Simulation summary

GaZn₂EuCa₂ (I4/mmm)
functional: r²SCAN
ΔE_mix vs. P4/mmm Ca₃Zn₂Ga and P4/mmm Eu₃Zn₂Ga: -7.848 meV/atom
isotropic Poisson ratio (VRH): 0.223
v_L (polycrystal): 3.897 km s⁻¹
isotropic aggregate V_S: 2.325 km s⁻¹
Debye temperature from elastic constants: 262.6 K